Simulation summary

We ran r2SCAN on Cr migration by the vacancy mechanism in ZrC (space group Fm-3m) (on Zr's site, paired with a vacancy of Zr) and found that its Bader charge on Cr at the saddle point is 1.18 e, its Cr magnetic moment at the saddle point is 1.96 μB, its relaxation volume at the saddle point is 4.3 Å^3 and its d$_{min}$(Cr-C) at the TS is 1.85 Å.
When an interstitial Cr solute atom in hydrogenated amorphous silicon carbonitride SiCN:H (39% H) (charge +3 e, most stable site in each amorphous cell, cell-averaged) is calculated with r2SCAN (remark: the glass is a bond-switching model), the Bader effective charge of Cr, positive for electron loss is 1.54 e and the M$_{tot}$ is 3 μB.